First-principles data

formula & space group & theory & result \\
\hline
tetragonal Nb₃TiMo₄ & P4/mmm & AM05 & calculated band gap 0.0 eV \\
tetragonal AgSO₄ & I4̄ & r2SCAN+D4 & cell volume per atom 13 A^3/atom \\